DFT results

At the DFT-LDA level, a sheet of Pt2SSe2Te (P3m1) (2 layers) shows a density of states within about 0.2 eV of the Fermi level of 0.248 states/eV per atom.
At the DFT (PBE) level, the (110) facet of cubic MnV (Pm-3m) (6.0 Å film) (remark: doubtful) shows a density of states within about 0.2 eV of the Fermi level of 1.180 states/eV per atom.
At the DFT (PBEsol) level, the (100) facet of monoclinic NbW2CN2 (C2) (6.1 Å film) shows a density of states within about 0.2 eV of the Fermi level of 0.491 states/eV per atom.
At the WC level, rhombohedral RbSmTe2 (R-3m) shows a density of states within about 0.2 eV of the Fermi level of 2.081 states/eV per atom, a mean Fermi velocity of 0.704 10⁵ m/s, a spin polarisation near the Fermi level of 94.72 % and a largest spin moment on one atom of 5.422 μB.
According to r2SCAN+rVV10, the (010) surface of Hf4CN (Cmmm) (3.8 Å film) has a density of states within about 0.2 eV of the Fermi level of 0.928 states/eV per atom.
At the PBEsol+D3 level, a nanosheet of trigonal SnSTe (P3m1) (2 layers) shows a density of states within about 0.2 eV of the Fermi level of 0.349 states/eV per atom.
At the DFT (PBE) level, SnSi (Pmma) shows a density of states within about 0.2 eV of the Fermi level of 0.141 states/eV per atom.
According to revPBE, a (100) film of Fe3C (about 8 Å thick, with Os for the outermost Fe) has a density of states within about 0.2 eV of the Fermi level of 0.944 states/eV per atom, a spin polarisation near the Fermi level of -21.11 % and a largest spin moment on one atom of 2.778 μB.
According to DFT (PBEsol), the (100) facet of orthorhombic TaMoN2 (Imm2) (7.2 Å film) has a density of states within about 0.2 eV of the Fermi level of 0.535 states/eV per atom.
According to DFT (r2SCAN), hcp Ag (P63/mmc) has a density of states within about 0.2 eV of the Fermi level of 0.274 states/eV per atom and a mean Fermi velocity of 13.94 10⁵ m/s.
According to DFT (PBEsol), Pt2Mo-type VNi2 (Immm) has a density of states within about 0.2 eV of the Fermi level of 0.851 states/eV per atom and a mean Fermi velocity of 3.506 10⁵ m/s.
At the BLYP level, the (11-20) facet of hexagonal MoRu (P-6m2) (9.6 Å film) shows a density of states within about 0.2 eV of the Fermi level of 1.020 states/eV per atom.
At the optB88-vdW level, the (10-10) facet of trigonal Ti3CN2 (P-3m1) (5.2 Å film) shows a density of states within about 0.2 eV of the Fermi level of 0.523 states/eV per atom.
According to DFT (PBEsol), the (100) facet of orthorhombic VCoSi (Pnma) (5.9 Å film) (remark: doubtful) has a density of states within about 0.2 eV of the Fermi level of 0.796 states/eV per atom.
According to DFT (PBE), the (100) facet of tetragonal CaMnBi2 (P4/nmm) (6.8 Å film) (remark: not the ground state) has a density of states within about 0.2 eV of the Fermi level of 0.678 states/eV per atom, a spin polarisation near the Fermi level of 0.54 % and a largest spin moment on one atom of 3.082 μB.
At the DFT (PBE) level, the (110) surface of InAl4 (I4/mmm) (6.3 Å film) (remark: doubtful) shows a density of states within about 0.2 eV of the Fermi level of 0.465 states/eV per atom.